Q: What does r2SCAN + transition-state theory give for H_i in low-density a-InGaZnO₄ (ρ = 4.75 g/cm³) (168-atom sample no. 3) (remark: a learned potential made the glass; the activation energy is too high, to judge by measurements)?
A: The log₁₀ D_eff (cm² s⁻¹) at 100 °C, accounting for trapping in charge state -1, with the Fermi level at the conduction-band minimum is -22.0, the log₁₀ D_eff (cm² s⁻¹) at 200 °C, accounting for trapping in charge state -1, with the Fermi level at the conduction-band minimum is -17.7, the log₁₀ D_eff (cm² s⁻¹) at 300 °C, accounting for trapping in charge state -1, with the Fermi level at the conduction-band minimum is -14.9 and the log₁₀ D_eff (cm² s⁻¹) at 400 °C, accounting for trapping in charge state -1, with the Fermi level at the conduction-band minimum is -12.8.